Computed values

Calculations on the reaction Rh(acac)(cod)* → Rh(cod)* + acac* on Rh(211) precovered with 7.9 O per nm² (1.78 nm² cell, acac: acetylacetonate, cod: 1,5-cyclooctadiene) with optB88-vdW//rev-vdW-DF2 (remark: the same calculation in rev-vdW-DF2 missed its lab check on clean surfaces' barriers; the surface itself rearranges; only an estimate, as no saddle converged) yield an activation barrier relative to the adsorbed reactant of 0.49 eV.